Relaxed structures from a DFT study of these cases:
- an N vacancy with added H near the interface of Si3N4 on the polar faces of GaN
- an N vacancy near the interface of Si3N4 on the polar faces of GaN

They can include metastable forms and reference structures, such as a clean host or a free molecule. Learned potentials proposed many of the starting structures, and made any amorphous part.

A periodic cell (Ga75H22N145Si50, charge +1, net moment 1 μB), relaxed in r2SCAN:
292
Lattice="11.4786 0 0 -0.4415 11.4701 0 -0.2932 -0.2245 23.9293" pbc="T T T"
H 7.283 10.304 0.022
N 10.155 1.214 0.414
N 0.069 6.603 0.538
N 0.792 3.481 0.701
N 9.209 4.413 0.682
N 1.737 0.459 0.756
N 7.021 1.973 0.795
N 6.195 5.014 0.783
N 3.093 5.772 0.828
N 2.199 8.854 0.817
N 10.576 9.639 0.766
N 4.327 11.082 0.803
N 3.961 2.724 0.907
N 8.345 7.375 0.928
N 5.29 8.078 0.901
N 7.436 10.405 1.013
Ga 0.414 1.648 1.33
Ga 8.764 2.499 1.258
Ga 10.177 7.842 1.349
Ga 0.884 10.198 1.349
Ga 9.25 10.957 1.319
Ga 2.613 4.074 1.4
Ga 10.999 4.844 1.384
Ga 4.78 6.263 1.422
Ga 1.821 7.024 1.355
Ga 6.556 0.28 1.461
Ga 3.412 0.907 1.461
Ga 5.792 3.212 1.481
Ga 7.9 5.589 1.488
Ga 3.944 9.328 1.508
Ga 7.022 8.616 1.566
N 0.38 1.728 3.302
N 8.824 2.502 3.266
N 11.008 4.813 3.301
N 1.722 7.087 3.334
N 10.141 7.845 3.304
N 0.846 10.134 3.324
N 9.245 10.933 3.291
N 6.558 0.201 3.405
N 3.494 0.947 3.4
N 5.7 3.27 3.408
N 2.588 3.995 3.357
N 7.913 5.556 3.396
N 4.839 6.313 3.384
N 3.934 9.362 3.418
N 7.027 8.611 3.466
Ga 1.706 0.449 3.991
Ga 10.119 1.231 3.987
Ga 7.047 1.991 3.987
Ga 3.923 2.74 4.017
Ga 0.835 3.495 3.982
Ga 9.247 4.264 3.98
Ga 6.136 5.045 4.043
Ga 3.045 5.796 3.973
Ga -0.02 6.591 4
Ga 8.385 7.344 4.026
Ga 2.142 8.862 4.013
Ga 10.565 9.648 3.966
Ga 7.479 10.425 4.013
Ga 5.252 8.081 4.065
Ga 4.367 11.157 4.061
N 10.114 1.222 5.947
N 7.03 1.985 5.944
N 0.83 3.504 5.936
N 9.239 4.272 5.927
N 3.039 5.799 5.935
N -0.047 6.575 5.945
N 10.552 9.647 5.924
N 1.706 0.456 5.954
N 3.92 2.745 5.966
N 6.137 5.037 5.974
N 8.365 7.346 5.96
N 5.244 8.094 5.993
N 2.144 8.874 5.959
N 7.473 10.413 5.959
N 4.361 11.16 5.999
Ga 6.578 0.205 6.607
Ga 3.464 0.968 6.62
Ga 0.398 1.729 6.624
Ga 8.787 2.491 6.591
Ga 5.691 3.244 6.595
Ga 2.594 4.021 6.599
Ga 11.003 4.784 6.587
Ga 7.909 5.553 6.569
Ga 4.798 6.299 6.604
Ga 1.729 7.082 6.586
Ga 10.127 7.876 6.597
Ga 7.021 8.624 6.582
Ga 3.909 9.37 6.611
Ga 0.827 10.15 6.621
Ga 9.236 10.908 6.608
N 8.772 2.495 8.54
N 5.678 3.236 8.544
N 11.006 4.788 8.537
N 7.894 5.564 8.502
N 4.797 6.287 8.548
N 1.728 7.087 8.528
N 10.123 7.904 8.545
N 7.007 8.626 8.522
N 3.901 9.356 8.549
N 6.559 0.192 8.564
N 3.457 0.968 8.574
N 0.401 1.727 8.595
N 2.588 4.017 8.555
N 0.829 10.15 8.59
N 9.227 10.908 8.568
Ga 9.218 4.299 9.13
Ga -0.043 6.599 9.137
Ga 8.347 7.355 9.121
Ga 5.243 8.081 9.142
Ga 10.098 1.225 9.198
Ga 7.003 1.978 9.192
Ga 3.908 2.751 9.218
Ga 0.844 3.513 9.243
Ga 6.139 5.017 9.157
Ga 3.021 5.799 9.2
Ga 2.143 8.857 9.221
Ga 7.455 10.395 9.19
Ga 4.327 11.14 9.176
Ga 1.72 0.443 9.284
Ga 10.557 9.679 9.283
N 8.348 7.378 11.036
N 10.069 1.241 11.139
N 9.203 4.338 11.053
N 6.145 4.984 11.108
N 3.006 5.799 11.147
N -0.057 6.634 11.057
N 5.246 8.044 11.078
N 4.28 11.092 11.112
N 6.996 1.958 11.161
N 3.901 2.758 11.175
N 0.831 3.525 11.24
N 2.147 8.832 11.179
N 7.432 10.392 11.158
N 1.727 0.43 11.271
N 10.559 9.743 11.316
Ga 6.479 0.151 11.718
Ga 8.777 2.563 11.699
Ga 10.963 4.867 11.652
Ga 7.875 5.623 11.711
Ga 4.799 6.247 11.706
Ga 10.094 7.898 11.731
Ga 6.998 8.585 11.704
Ga 3.933 9.28 11.749
Ga 5.674 3.219 11.779
Ga 1.677 7.05 11.816
Ga 3.5 0.966 11.86
Ga 0.355 1.711 11.855
Ga 2.604 4.05 11.926
Ga 9.128 10.998 11.866
Ga 0.93 10.105 12.007
H 0.214 1.513 13.394
N 6.083 -0.03 13.548
H 3.812 1.136 13.455
N 8.933 2.948 13.554
N 10.786 5.199 13.585
N 8.073 5.774 13.63
N 5.001 6.091 13.606
N 9.987 7.821 13.63
N 6.969 8.278 13.596
N 1.394 7.128 13.739
N 4.047 8.674 13.745
N 2.942 4.256 13.807
N 9.004 -0.01 13.938
N 5.565 3.13 13.871
H -0.021 4.536 14.003
N 1.56 9.82 13.964
H 6.536 3.37 14.106
Si 9.14 4.571 14.079
Si 8.389 7.417 14.144
H 4.258 9.613 14.12
Si 5.481 7.602 14.193
Si -0.227 6.836 14.258
H 0.428 2.654 14.442
Si 4.546 4.639 14.361
Si 2.372 8.337 14.481
H 9.302 10.962 14.482
Si 5.553 1.308 14.557
Si 6.938 11.164 14.623
Si 8.805 1.708 14.71
N 0.534 3.388 15.149
N 7.222 1.363 15.277
Si 2.158 3.888 15.269
Si 0.883 10.596 15.257
N 1.501 0.802 15.538
N 9.193 4.329 15.749
N 10.654 10.635 15.676
N 4.623 0.437 15.915
N 10.069 1.83 15.912
N 3.336 2.719 15.876
N 5.669 7.635 15.908
N 8.451 7.853 15.855
N 6.568 10.163 15.937
N -0.396 6.788 16.012
N 4.689 4.814 16.102
Si 10.598 3.452 16.165
N 2.781 8.043 16.176
Si -0.132 0.797 16.274
Si 2.998 1.159 16.317
H 9.039 5.123 16.354
N 1.939 5.242 16.397
Si 7.015 8.573 16.438
Si 9.793 7.582 16.884
Si 4.35 7.917 16.901
N 1.274 10.029 16.907
Si 5.242 10.849 16.918
Si 4.511 3.326 16.991
H 6.374 2.03 17.065
Si 0.491 5.751 17.145
Si 3.426 5.377 17.21
Si -0.379 10.19 17.294
N 11.068 4.198 17.61
Si 2.493 9.167 17.615
N 4.23 9.562 17.552
N 5.658 2.338 17.732
H 6.795 6.051 17.825
N 10.289 8.908 17.936
N -0.171 0.307 18.006
N 2.582 1.318 17.991
N 9.389 6.434 18.08
N 4.031 6.688 18.105
N 6.815 0.102 18.183
N 3.465 3.983 18.221
N 7.052 8.742 18.154
H 1.953 0.61 18.343
H 8.71 2.157 18.579
N 0.6 6.746 18.589
Si 7.913 6.002 18.778
Si 7.325 10.333 18.873
Si 2.668 2.707 18.984
Si 10.034 3.884 19.026
N 9.596 2.201 19.077
Si 5.895 1.261 19.158
N 8.343 4.433 19.312
Si 10.278 0.664 19.371
Si 10.557 6.506 19.36
N 2.08 8.873 19.366
N 8.931 10.643 19.48
Si 10.086 9.284 19.63
Si 6.468 8.108 19.722
Si 4.256 6.268 19.82
Si 1.593 7.274 19.945
N 4.911 -0.048 19.973
N 1.282 3.01 20.043
N 5.422 4.916 20.146
N 10.912 4.965 20.061
N 3.775 2.337 20.215
N 7.491 6.86 20.243
N 2.541 5.847 20.278
N 9.902 7.761 20.318
N 4.86 7.908 20.282
N 6.59 9.742 20.314
N 6.399 2.482 20.357
Si 7.119 4.048 20.419
Si 1.106 4.668 20.6
N -0.059 9.9 20.591
Si 1.677 10.087 20.638
N 2.069 0.384 20.722
Si 4.919 3.391 20.754
Si 4.74 9.724 20.805
Si 3.745 0.772 20.872
N 10.841 0.893 21.11
Si 0.93 1.622 21.076
H -0.455 10.681 21.126
Si 8.693 7.365 21.464
H 0.134 8.181 21.543
N 0.707 7.337 21.575
N 3.105 9.897 21.703
Si 7.216 10.057 21.915
N 7.377 4.354 22.148
N 8.267 0.257 22.155
N 0.756 4.746 22.305
N 8.197 8.737 22.31
N 4.689 3.676 22.436
N 9.563 6.027 22.366
N 5.503 10.078 22.414
H 7.462 0.784 22.514
N 4.186 0.935 22.522
Si 9.688 1.223 22.494
N 9.965 3.013 22.472
H 2.322 2.603 22.622
H 5.548 6.19 22.59
Si -0.147 6.201 22.661
Si 8.939 4.427 22.839
Si 0.186 3.275 22.924
Si 5.875 4.8 22.965
Si 4.064 10.792 22.992
Si 3.76 2.447 23.138
H 1.981 8.622 23.725
H 10.196 9.397 23.675
H 7.989 7.302 23.847
H 5.033 7.914 23.811

A periodic cell (Ga75H22N145Si50, charge +2), relaxed in r2SCAN:
292
Lattice="11.4786 0 0 -0.4415 11.4701 0 -0.2932 -0.2245 23.9293" pbc="T T T"
H 7.131 10.432 0.028
N 0.029 6.587 0.54
N 9.992 1.29 0.64
N 6.619 2.081 0.655
N 0.706 3.474 0.716
N 9.116 4.46 0.713
N 1.623 0.5 0.768
N 6.143 5.085 0.816
N 3.044 5.794 0.814
N 2.111 8.866 0.832
N 10.488 9.688 0.79
N 4.247 11.058 0.794
N 3.989 2.708 0.892
N 8.288 7.442 0.923
N 5.223 8.119 0.902
N 7.336 10.497 1.017
Ga 8.564 2.591 1.262
Ga 2.592 4.054 1.286
Ga 10.132 7.864 1.346
Ga 3.33 0.936 1.439
Ga 10.949 4.853 1.409
Ga 4.711 6.319 1.431
Ga 1.761 7.022 1.374
Ga 0.806 10.219 1.372
Ga 9.153 10.968 1.411
Ga 6.403 0.303 1.495
Ga 0.338 1.698 1.466
Ga 7.84 5.675 1.517
Ga 3.852 9.33 1.531
Ga 6.951 8.676 1.561
Ga 5.638 3.421 1.719
N 8.673 2.526 3.236
N 2.534 3.999 3.3
N 10.936 4.82 3.318
N 1.663 7.094 3.343
N 10.088 7.864 3.303
N 0.781 10.152 3.337
N 9.166 10.947 3.342
N 6.478 0.252 3.41
N 3.416 0.962 3.391
N 0.303 1.749 3.379
N 7.848 5.599 3.417
N 4.778 6.339 3.391
N 3.866 9.381 3.432
N 6.961 8.646 3.461
N 5.632 3.321 3.556
Ga 1.643 0.455 4.031
Ga 10.02 1.26 4.006
Ga 0.791 3.53 3.999
Ga 9.169 4.292 3.989
Ga 2.986 5.794 3.969
Ga -0.082 6.604 4.013
Ga 8.332 7.387 4.041
Ga 2.077 8.87 4.031
Ga 10.507 9.66 3.994
Ga 7.397 10.449 4.042
Ga 6.963 2.01 4.074
Ga 3.818 2.749 4.055
Ga 6.084 5.122 4.118
Ga 5.189 8.107 4.08
Ga 4.281 11.178 4.078
N 0.79 3.52 5.943
N 9.186 4.28 5.928
N 2.996 5.802 5.932
N 10.504 9.661 5.939
N 1.657 0.463 5.976
N 10.052 1.244 5.952
N 6.975 1.995 5.992
N 3.862 2.752 5.989
N 6.093 5.064 6.021
N -0.096 6.587 5.951
N 8.321 7.367 5.967
N 5.198 8.108 6.001
N 2.096 8.882 5.969
N 7.413 10.43 5.973
N 4.309 11.175 6.005
Ga 6.521 0.21 6.643
Ga 0.349 1.745 6.632
Ga 8.738 2.509 6.625
Ga 5.632 3.264 6.625
Ga 2.546 4.035 6.627
Ga 10.957 4.794 6.595
Ga 7.873 5.575 6.594
Ga 4.744 6.32 6.632
Ga 1.686 7.084 6.593
Ga 10.085 7.888 6.615
Ga 6.975 8.635 6.602
Ga 3.862 9.38 6.625
Ga 0.782 10.155 6.645
Ga 9.185 10.922 6.62
Ga 3.414 0.976 6.652
N 10.978 4.79 8.538
N 7.87 5.572 8.516
N 1.704 7.083 8.528
N 6.982 8.628 8.532
N 6.524 0.193 8.583
N 3.428 0.97 8.592
N 0.371 1.731 8.595
N 8.741 2.502 8.557
N 5.644 3.243 8.561
N 2.56 4.021 8.571
N 4.767 6.294 8.564
N 10.098 7.906 8.554
N 3.878 9.359 8.554
N 0.803 10.15 8.602
N 9.197 10.912 8.569
Ga 9.194 4.308 9.142
Ga -0.066 6.6 9.143
Ga 8.324 7.36 9.139
Ga 10.071 1.228 9.205
Ga 6.971 1.981 9.205
Ga 3.879 2.753 9.242
Ga 6.114 5.024 9.174
Ga 2.998 5.801 9.219
Ga 5.22 8.086 9.161
Ga 2.123 8.852 9.223
Ga 7.428 10.397 9.203
Ga 4.296 11.139 9.2
Ga 1.69 0.446 9.298
Ga 0.817 3.514 9.254
Ga 10.531 9.681 9.293
N 8.345 7.373 11.048
N 10.057 1.237 11.136
N 9.195 4.34 11.055
N 6.141 4.979 11.119
N -0.059 6.626 11.058
N 5.248 8.039 11.089
N 4.266 11.083 11.129
N 6.981 1.951 11.162
N 3.891 2.749 11.188
N 0.826 3.52 11.246
N 3.007 5.791 11.158
N 2.152 8.813 11.167
N 7.423 10.387 11.158
N 1.714 0.425 11.279
N 10.552 9.737 11.316
Ga 6.47 0.144 11.723
Ga 8.762 2.561 11.684
Ga 10.958 4.859 11.655
Ga 7.87 5.618 11.727
Ga 4.798 6.244 11.723
Ga 10.096 7.891 11.735
Ga 7 8.583 11.716
Ga 5.665 3.212 11.789
Ga 1.676 7.039 11.814
Ga 3.932 9.269 11.764
Ga 3.489 0.958 11.883
Ga 0.341 1.705 11.856
Ga 2.605 4.044 11.939
Ga 9.12 10.993 11.868
Ga 0.94 10.086 11.987
H 0.178 1.521 13.393
H 3.805 1.125 13.464
N 8.913 2.947 13.529
N 6.096 -0.043 13.553
N 10.802 5.173 13.587
N 8.095 5.768 13.643
N 5.04 6.078 13.618
N 10.024 7.798 13.631
N 7.01 8.275 13.608
N 1.427 7.086 13.741
N 2.979 4.249 13.811
N 4.104 8.636 13.751
N 9.013 -0.03 13.9
N 5.595 3.115 13.875
N 1.68 9.77 13.889
H 0 4.512 13.994
H 6.572 3.353 14.087
Si 9.152 4.552 14.08
Si 8.428 7.407 14.149
H 4.292 9.58 14.123
Si 5.533 7.582 14.21
Si -0.195 6.806 14.255
H 0.476 2.674 14.407
Si 4.585 4.625 14.369
H 9.331 10.94 14.42
Si 2.435 8.281 14.465
Si 5.599 1.301 14.569
Si 6.962 11.144 14.612
Si 8.822 1.694 14.667
N 0.586 3.367 15.153
Si 1.005 10.56 15.159
N 7.26 1.345 15.27
Si 2.206 3.876 15.274
N 1.61 0.77 15.416
N 10.76 10.579 15.474
N 9.22 4.288 15.748
N 10.127 1.801 15.801
N 4.679 0.432 15.922
N 3.392 2.715 15.876
N 5.732 7.622 15.929
N 8.499 7.842 15.859
N 6.614 10.159 15.944
N -0.36 6.748 16.007
Si -0.052 0.761 16.052
Si 10.632 3.413 16.148
N 4.734 4.809 16.11
N 2.843 7.995 16.17
Si 3.055 1.146 16.281
H 9.07 5.083 16.355
N 1.983 5.22 16.406
Si 7.072 8.575 16.446
N 1.33 9.994 16.826
Si 9.842 7.553 16.877
Si 4.406 7.898 16.912
Si 5.29 10.841 16.928
Si 4.562 3.319 16.997
H 6.445 2.043 17.099
Si 0.528 5.714 17.137
Si -0.344 10.158 17.12
Si 3.468 5.363 17.219
N 4.267 9.549 17.549
N -0.381 4.167 17.597
Si 2.528 9.136 17.58
N -0.122 0.285 17.727
N 5.717 2.348 17.754
H 6.833 6.056 17.856
N 10.359 8.911 17.881
N 2.627 1.305 17.952
N 9.438 6.419 18.088
N 4.078 6.671 18.124
N 6.862 0.104 18.2
N 3.514 3.969 18.226
N 7.144 8.773 18.164
H 2.098 0.533 18.327
N 0.646 6.713 18.578
Si 7.966 5.998 18.793
H 8.693 2.114 18.905
Si 7.442 10.376 18.867
Si 2.734 2.681 18.974
Si 10.071 3.878 19.01
Si 10.534 0.696 19.147
N 9.688 2.189 19.097
Si 5.928 1.264 19.171
N 8.379 4.428 19.345
Si 10.611 6.491 19.362
N 2.1 8.829 19.351
N 9.082 10.716 19.424
Si 10.167 9.308 19.577
Si 6.56 8.138 19.717
Si 4.304 6.257 19.831
Si 1.634 7.217 19.937
N 4.986 -0.066 20.014
N 1.357 2.938 20.054
N 10.961 4.94 20.058
N 3.874 2.296 20.181
N 5.437 4.89 20.207
N 2.588 5.806 20.298
N 7.553 6.87 20.255
N 9.964 7.783 20.293
N 4.95 7.929 20.269
N 6.731 9.775 20.335
N 6.489 2.464 20.405
Si 7.134 4.082 20.443
N 2.168 0.299 20.636
Si 0.781 1.34 20.607
Si 1.143 4.577 20.608
N -0.003 9.907 20.616
Si 1.762 10.037 20.614
Si 4.971 3.342 20.813
Si 4.832 9.728 20.797
Si 3.797 0.767 20.898
H -0.447 10.468 21.339
H 7.989 0.847 21.488
Si 8.768 7.374 21.456
N 0.74 7.26 21.581
H 0.158 8.097 21.556
N 3.175 9.836 21.712
Si 7.326 10.036 21.952
N 8.55 0.25 22.113
N 7.341 4.469 22.169
N 0.739 4.603 22.311
N 0.183 1.465 22.363
N 9.593 6.021 22.357
N 8.295 8.724 22.356
N 5.594 10.06 22.433
N 4.269 0.873 22.549
N 9.808 3.047 22.514
N 4.819 3.553 22.512
H 5.367 6.195 22.602
Si -0.121 6.127 22.658
Si 9.715 1.317 22.83
Si 0.032 3.192 22.948
Si 8.873 4.491 22.866
H 0.798 0.89 23.012
Si 5.837 4.851 22.977
Si 4.099 10.704 22.981
Si 4.78 2.165 23.482
H 1.902 8.626 23.741
H 10.067 9.426 23.703
H 7.945 7.376 23.838
H 4.956 7.947 23.812

A periodic cell (Ga75H22N145Si50, charge +2), relaxed in r2SCAN:
292
Lattice="11.4786 0 0 -0.4415 11.4701 0 -0.2932 -0.2245 23.9293" pbc="T T T"
H 7.127 10.416 0.024
N 0.026 6.58 0.541
N 9.997 1.284 0.617
N 6.617 2.078 0.65
N 0.701 3.469 0.695
N 9.102 4.472 0.734
N 6.132 5.084 0.818
N 3.043 5.784 0.815
N 2.117 8.854 0.829
N 10.491 9.681 0.785
N 4.252 11.051 0.799
N 1.648 0.48 0.851
N 3.988 2.701 0.894
N 8.279 7.44 0.921
N 5.223 8.112 0.904
N 7.338 10.489 1.012
Ga 8.575 2.587 1.235
Ga 2.576 4.045 1.271
Ga 10.123 7.846 1.337
Ga 0.279 1.738 1.448
Ga 10.945 4.845 1.398
Ga 4.707 6.312 1.434
Ga 1.755 7.003 1.371
Ga 0.792 10.137 1.408
Ga 9.152 10.974 1.393
Ga 6.42 0.3 1.489
Ga 3.414 0.943 1.488
Ga 7.827 5.676 1.525
Ga 3.86 9.32 1.533
Ga 6.95 8.673 1.563
Ga 5.644 3.421 1.715
N 8.675 2.518 3.226
N 2.532 3.99 3.294
N 10.935 4.811 3.313
N 1.66 7.09 3.341
N 10.086 7.858 3.298
N 0.782 10.15 3.338
N 9.166 10.941 3.331
N 6.476 0.247 3.406
N 3.412 0.952 3.405
N 0.308 1.733 3.358
N 7.841 5.595 3.424
N 4.773 6.334 3.394
N 3.864 9.376 3.434
N 6.958 8.641 3.462
N 5.63 3.314 3.553
Ga 1.637 0.452 4.045
Ga 10.017 1.253 3.999
Ga 0.79 3.523 3.995
Ga 9.167 4.284 3.983
Ga 2.982 5.786 3.968
Ga -0.087 6.594 4.011
Ga 8.329 7.381 4.043
Ga 2.081 8.857 4.039
Ga 10.496 9.651 3.994
Ga 7.398 10.444 4.04
Ga 6.967 2.006 4.071
Ga 3.818 2.753 4.061
Ga 6.08 5.116 4.122
Ga 5.189 8.098 4.083
Ga 4.289 11.166 4.087
N 10.052 1.237 5.945
N 0.787 3.51 5.938
N 9.183 4.273 5.924
N 2.992 5.794 5.931
N -0.098 6.579 5.948
N 10.503 9.654 5.935
N 1.655 0.456 5.979
N 6.974 1.988 5.989
N 3.86 2.745 5.99
N 6.089 5.057 6.023
N 8.319 7.362 5.968
N 5.196 8.101 6.002
N 2.093 8.876 5.97
N 7.412 10.424 5.97
N 4.308 11.168 6.009
Ga 6.522 0.205 6.646
Ga 0.344 1.739 6.636
Ga 8.737 2.502 6.623
Ga 5.632 3.257 6.628
Ga 2.543 4.028 6.629
Ga 10.954 4.786 6.593
Ga 7.87 5.567 6.594
Ga 4.74 6.313 6.636
Ga 1.683 7.075 6.595
Ga 10.082 7.881 6.617
Ga 6.973 8.629 6.605
Ga 3.861 9.373 6.631
Ga 9.184 10.916 6.62
Ga 3.414 0.97 6.657
Ga 0.778 10.146 6.65
N 10.976 4.782 8.535
N 7.867 5.564 8.515
N 1.702 7.075 8.528
N 6.979 8.622 8.533
N 6.522 0.186 8.583
N 3.426 0.962 8.594
N 0.368 1.723 8.595
N 8.739 2.494 8.555
N 5.642 3.235 8.562
N 2.558 4.013 8.571
N 4.764 6.287 8.565
N 10.096 7.899 8.553
N 3.875 9.352 8.556
N 0.8 10.142 8.602
N 9.195 10.904 8.568
Ga 9.192 4.3 9.143
Ga -0.068 6.592 9.145
Ga 8.322 7.352 9.141
Ga 10.068 1.22 9.208
Ga 6.968 1.974 9.208
Ga 3.877 2.746 9.246
Ga 6.112 5.016 9.178
Ga 2.995 5.793 9.223
Ga 5.218 8.078 9.165
Ga 2.12 8.844 9.227
Ga 7.426 10.391 9.207
Ga 4.294 11.131 9.205
Ga 1.687 0.437 9.301
Ga 0.815 3.507 9.257
Ga 10.528 9.674 9.298
N 8.342 7.366 11.049
N 10.053 1.229 11.136
N 9.193 4.332 11.054
N 6.138 4.971 11.122
N -0.062 6.617 11.058
N 5.245 8.03 11.091
N 4.263 11.076 11.131
N 6.978 1.944 11.163
N 3.888 2.741 11.189
N 0.824 3.512 11.246
N 3.005 5.783 11.16
N 2.15 8.805 11.168
N 7.419 10.38 11.161
N 1.709 0.416 11.276
N 10.549 9.729 11.317
Ga 6.465 0.138 11.729
Ga 8.759 2.554 11.687
Ga 10.955 4.851 11.659
Ga 7.868 5.611 11.731
Ga 4.796 6.236 11.729
Ga 10.093 7.883 11.738
Ga 6.997 8.575 11.72
Ga 5.661 3.203 11.795
Ga 1.673 7.031 11.818
Ga 3.929 9.261 11.77
Ga 3.482 0.949 11.889
Ga 0.338 1.697 11.857
Ga 2.603 4.036 11.945
Ga 9.116 10.986 11.874
Ga 0.937 10.077 11.992
H 0.177 1.516 13.394
H 3.771 1.109 13.463
N 8.909 2.94 13.529
N 6.093 -0.042 13.559
N 10.8 5.164 13.589
N 8.093 5.76 13.645
N 5.038 6.07 13.623
N 10.022 7.789 13.632
N 7.008 8.267 13.609
N 1.424 7.078 13.743
N 2.978 4.242 13.815
N 4.103 8.629 13.752
N 9.012 -0.038 13.901
N 5.593 3.107 13.88
N 1.678 9.762 13.888
H -0.003 4.503 13.999
H 6.57 3.348 14.089
Si 9.15 4.545 14.084
H 4.289 9.572 14.128
Si 8.425 7.4 14.153
Si 5.532 7.575 14.215
Si -0.198 6.798 14.26
H 0.475 2.667 14.414
Si 4.582 4.618 14.377
H 9.331 10.934 14.423
Si 2.433 8.273 14.469
Si 5.607 1.3 14.585
Si 6.961 11.138 14.617
Si 8.823 1.688 14.669
N 0.584 3.362 15.157
Si 1.003 10.552 15.16
N 7.264 1.34 15.278
Si 2.205 3.869 15.279
N 1.609 0.762 15.416
N 10.757 10.57 15.47
N 10.129 1.794 15.798
N 9.218 4.279 15.751
N 4.68 0.43 15.929
N 3.392 2.707 15.879
N 5.73 7.617 15.932
N 8.497 7.836 15.861
N 6.612 10.154 15.947
N -0.363 6.739 16.009
Si -0.054 0.751 16.053
N 4.73 4.802 16.117
Si 10.631 3.405 16.154
N 2.842 7.989 16.171
Si 3.05 1.139 16.286
H 9.066 5.071 16.36
N 1.981 5.215 16.409
Si 7.071 8.57 16.451
N 1.325 9.982 16.823
Si 9.839 7.545 16.88
Si 4.404 7.892 16.915
Si 5.29 10.837 16.936
Si 4.556 3.312 17.007
H 6.447 2.045 17.116
Si 0.525 5.706 17.142
Si -0.35 10.149 17.118
Si 3.463 5.355 17.226
N 11.095 4.16 17.602
Si 2.524 9.13 17.583
N 4.264 9.543 17.551
N -0.127 0.275 17.722
N 5.713 2.345 17.765
H 6.83 6.05 17.867
N 10.357 8.902 17.882
N 2.616 1.297 17.954
N 9.433 6.411 18.089
N 4.076 6.666 18.127
N 6.856 0.1 18.207
N 3.504 3.96 18.232
N 7.142 8.77 18.166
H 2.059 0.541 18.323
N 0.644 6.706 18.58
Si 7.964 5.992 18.802
H 8.696 2.099 18.926
Si 7.446 10.375 18.871
Si 2.72 2.67 18.982
Si 10.07 3.867 19.019
N 9.693 2.181 19.099
Si 10.553 0.691 19.159
Si 5.921 1.26 19.184
N 8.376 4.423 19.358
Si 10.609 6.483 19.363
N 2.1 8.822 19.353
N 9.085 10.709 19.424
Si 10.167 9.302 19.58
Si 6.561 8.136 19.719
Si 4.299 6.256 19.835
Si 1.631 7.21 19.94
N 4.985 -0.074 20.027
N 1.357 2.926 20.064
N 10.959 4.936 20.061
N 3.881 2.283 20.172
N 5.432 4.888 20.213
N 2.589 5.804 20.303
N 7.551 6.869 20.261
N 9.964 7.776 20.292
N 4.949 7.926 20.272
N 6.731 9.771 20.338
N 6.486 2.463 20.421
Si 7.13 4.082 20.456
N 2.163 0.291 20.64
Si 1.14 4.562 20.611
N -0.004 9.892 20.625
Si 1.758 10.034 20.613
Si 0.752 1.331 20.672
Si 4.964 3.338 20.811
Si 4.836 9.721 20.801
Si 3.785 0.759 20.896
H -0.437 10.496 21.32
Si 8.768 7.377 21.459
H 7.933 0.867 21.559
N 0.737 7.252 21.587
H 0.156 8.091 21.561
N 3.175 9.822 21.722
Si 7.342 10.051 21.946
N 8.547 0.251 22.111
N 7.321 4.492 22.181
N 0.095 1.479 22.307
N 0.729 4.59 22.311
N 9.583 6.029 22.369
N 8.303 8.732 22.36
N 5.602 10.061 22.438
N 9.756 3.075 22.545
N 4.804 3.55 22.513
N 4.248 0.865 22.557
Si -0.127 6.111 22.649
H 5.32 6.195 22.612
Si 9.773 1.321 22.764
Si 0.009 3.152 22.901
Si 8.852 4.504 22.883
Si 5.814 4.856 22.974
Si 4.105 10.697 22.975
Si 4.779 2.16 23.475
H 1.903 8.612 23.737
H 10.075 9.414 23.695
H 1.326 0.352 23.76
H 7.935 7.373 23.836
H 4.956 7.939 23.813
